First-principles data

Crystal, Symmetry, Functional, Result, expt.
TlSbTe2, #15, r2SCAN+rVV10, density 6.87 g/cm³; cohesive energy 2.73 eV/atom; states at Fermi level 0.027 per eV per atom, TlSbTe2 (R-3m): density 7.26 g/cm³
RbLi2Bi, #59, r2SCAN+rVV10, density 4.18 g/cm³; energy above competing phases -20 meV/atom; cohesive energy 2.25 eV/atom, -
TlCuOF, #24, r2SCAN+rVV10, density 8.15 g/cm³; energy above competing phases 282 meV/atom; cohesive energy 3.62 eV/atom; states at Fermi level 0.29 per eV per atom, -
KNiSnO4, #5, r2SCAN, density 4.62 g/cm³; energy above competing phases 19 meV/atom; cohesive energy 4.46 eV/atom, -
MgRuAs, #129, r2SCAN, density 6.53 g/cm³; cohesive energy 4.09 eV/atom; states at Fermi level 0.639 per eV per atom, -
Li2Zn3O4, P-4m2, r2SCAN, density 4.80 g/cm³; energy above competing phases 27 meV/atom; cohesive energy 3.84 eV/atom, -
WIr, #123, r2SCAN, density 20.98 g/cm³; energy above competing phases 6 meV/atom; cohesive energy 7.84 eV/atom; states at Fermi level 0.40 per eV per atom, -
MnO, #187, r2SCAN+U, density 5.35 g/cm³; energy above competing phases 45 meV/atom, "MnO (cubic, Fm-3m): density 5.37 g/cm³ (298 K)"
Tc2Al5, C2/m, r2SCAN, density 5.46 g/cm³; energy above competing phases 35 meV/atom; cohesive energy 4.84 eV/atom; states at Fermi level 0.22 per eV per atom, -
MgMnGe, #129, r2SCAN, density 4.79 g/cm³; energy above competing phases -36 meV/atom; cohesive energy 3.24 eV/atom; states at Fermi level 0.29 per eV per atom, -
Sc3Se2Br5, #12, rev-vdW-DF2, density 4.14 g/cm³; energy above competing phases 66 meV/atom, -
Fe3O4, #6, r2SCAN+U, density 5.01 g/cm³; energy above competing phases 56 meV/atom, Fe3O4 (Fd-3m): density 5.18 g/cm³ (298 K)
TiClF3, #12, r2SCAN+rVV10, density 2.78 g/cm³; energy above competing phases 12 meV/atom; cohesive energy 4.98 eV/atom, -
Lu2Mn3Ir, #194, r2SCAN, density 11.09 g/cm³; energy above competing phases 3 meV/atom; cohesive energy 4.68 eV/atom; states at Fermi level 0.75 per eV per atom, -
BaCu2, P6/mmm, r2SCAN, density 5.96 g/cm³; energy above competing phases 42 meV/atom; cohesive energy 3.26 eV/atom; states at Fermi level 0.44 per eV per atom, -
CsCrAs, P4/nmm, r2SCAN+rVV10, density 5.10 g/cm³; cohesive energy 2.96 eV/atom; states at Fermi level 0.362 per eV per atom, -
RbVO3, Pbcm, r2SCAN+rVV10, density 3.68 g/cm³; energy above competing phases -20 meV/atom; cohesive energy 5.44 eV/atom, -
SiO2N, R3, r2SCAN, density 2.10 g/cm³; cohesive energy 6.04 eV/atom, -
Sr2Ru3O10, C2/m, PBE, density 5.14 g/cm³; energy above competing phases 43 meV/atom; cohesive energy 5.14 eV/atom, -
LaY3P4, #12, r2SCAN+rVV10, density 4.59 g/cm³; energy above competing phases 18 meV/atom; cohesive energy 5.78 eV/atom; states at Fermi level 0.07 per eV per atom, -
ScCr2O3Cl3, P21/m, r2SCAN+rVV10, density 3.36 g/cm³; energy above competing phases 31 meV/atom; cohesive energy 5.17 eV/atom, -
NiAs-type MgO, -, r2SCAN+U, density 3.55 g/cm³, "MgO (periclase, Fm-3m): density 3.584 g/cm³ (single crystal, 298 K)"
Li4Y2GaSi, #51, PBE, density 2.99 g/cm³; cohesive energy 3.11 eV/atom; states at Fermi level 0.71 per eV per atom, -
YSiTe, #62, r2SCAN, density 5.34 g/cm³; energy above competing phases 229 meV/atom; cohesive energy 4.61 eV/atom; states at Fermi level 0.41 per eV per atom, -